DFT results

With PBEsol on HSE06 geometries, we obtain for a germanium vacancy next to an indium substitutional in germanium-I (at the measured lattice, charge 0, spin 1/2, about C2h symmetry, nucleus: Ge with 4 Ge at 2.45 to 2.46 Å, 8.22 Å from the atom with the most spin, mean of 2 alike) (remark: probably depends on the cell's size; sensitive to the k-mesh) a net spin on the atom (in its Voronoi cell) of 0.005 electrons. Calculations on zirconium on the hafnium site next to sulfur on the oxygen site in monoclinic hafnium dioxide [P2_1/c] (charge -1, spin 1/2, on the O site with 3 Hf at a mean 2.08 Å, about C1 symmetry, nucleus: Hf with 7 O at 2.05 to 2.27 Å, 3.16 Å from the atom with the most spin) with r2SCAN on HSE06 geometries yield a net spin on the atom (in its Voronoi cell) of 0.110 electrons.